Calculated properties

1. tetragonal Al3PAs2 (space group No. 119), -1% biaxial strain in the (001) plane: HSE theoretical band gap 2.06 eV
2. tetragonal Hf3NbCN3 (space group No. 123): r²SCAN+D3(BJ)-ATM+SOC cell volume per atom 11.5 Å3/atom
3. orthorhombic Hf3Se (space group No. 63): HSE min. optical phonon freq. at Γ (imag. as negative) 72.86 cm-1
4. orthorhombic Ti3V2WRh3Ga3 (space group No. 44): LDA (remark: doubtful: it includes the strain energy of another functional's geometry) ΔH_f -0.37 eV per atom
5. tetragonal strontium hafnate (space group No. 140), +1.5% biaxial strain in the (100) plane: r²SCAN (remark: without LO-TO splitting) highest optical phonon frequency at Γ 806 cm-1
6. trigonal Ca3Ga3Ge2SbO14 (space group No. 150): TPSS (remark: doubtful: it includes the strain energy of another functional's geometry) ΔH_f -2.18 eV per atom
7. orthorhombic MgIr3 (space group No. 44): HSE cell volume per atom 14.2 Å3/atom
8. tetragonal SrYCd4 (space group No. 119): HSE ΔH_f -0.20 eV per atom
9. orthorhombic ordered Sr3Si0.5Ge0.5O (space group No. 44), at 2 GPa: r²SCAN+SOC cell volume per atom 24.7 Å3/atom
10. CaMg5P4 (space group P-3m1): GGA-PBEsol (remark: without LO-TO splitting) highest optical phonon frequency at Γ 343 cm-1
11. cubic PtAgCu2 (space group No. 225): PBEsol+SOC electronic DOS in a window of about ±0.2 eV centered on the Fermi energy 0.307 states/eV per atom
12. orthorhombic TiGeSi2O8 (space group No. 71), -0.8% biaxial strain in the (001) plane: r²SCAN lattice parameter a 5.538 Å, unit-cell parameter b 6.070 Å, length of lattice vector c 6.207 Å, mass density 4.849 g/cm³, nearest-neighbor distance averaged over all atoms 1.799 Å, minimum first-shell coordination distance d_min of Ge 1.848 Å